DFT results

[r2SCAN] GaZnON (R3m, No. 160): crystal density = 5.93 g cm⁻³, E_coh = 4.13 eV per atom